anticotunnite Mg<sub>2</sub>Si(001) slab, 8.0 Å thin film by optB86b-vdW (remark: doubtful: it includes the strain energy of another functional's geometry) => surface formation energy 0.89 J/m2
HfZrTi2S8 (C2/m), sheet, 2 layers by r2SCAN+D3(BJ) => electron affinity (EA) 5.72 eV